Calculated properties

CSi (space group F-43m), shifted antiphase boundary on (110), with an in-plane translation away from the ideal structure by HSE06 on r2SCAN geometries (remark: not checked against measurements) => planar fault energy 1685 mJ/m²
AlN (space group F-43m), extrinsic stacking fault on (111) by r²SCAN (remark: not checked against measurements) => planar fault energy -168 mJ/m², unrelaxed fault energy -160 mJ/m²